First-principles data

| Compound | Symmetry | System | Theory | Result |
|---|---|---|---|---|
| SrScHfPt2 | - | (100) film, about 9 Å thick, with Au for the outermost Pt | DFT-r2SCAN | vacuum work function 3.55 eV |
| CuMg2Sc2 | I4/mmm, No. 139 | (110) surface plane, film 6.9 angstroms in thickness | DFT-HSE06 | vacuum work function 3.34 eV |
| wolframite-type MoNiO4 | - | tantalum replacing molybdenum, substitution level 1/4 | DFT-HSE06 | calculated occupied-unoccupied gap 0.509 eV; highest spin magnetic moment among all atomic sites 1.703 μ_B |
| MoNNb | P3m1, No. 156 | - | r2SCAN-L | DOS within ~0.4 eV of EF 0.647 states/eV per atom |